Simulation summary

When TiZrIn (I4mm) (on the lattice of ScZrIn) is calculated with HSE, the D(E) averaged from about 0.2 eV below to about 0.2 eV above EF is 0.591 states/eV per atom and the Fermi velocity averaged over the Fermi surface is 4.232 10⁵ m/s.
We ran EAM (force field) on TaPd (P4/nmm) (-1.6% uniaxial strain along [100]) and found that its V/N is 17 Å3/atom.